MnC6O2N10H8 (space group Aea2) by HSE -> calculated least direct gap 4.29 eV
MgNb2N4 (magnesium niobium nitride) (space group C2/m, no. 12) by r²SCAN -> calculated least direct gap 1.57 eV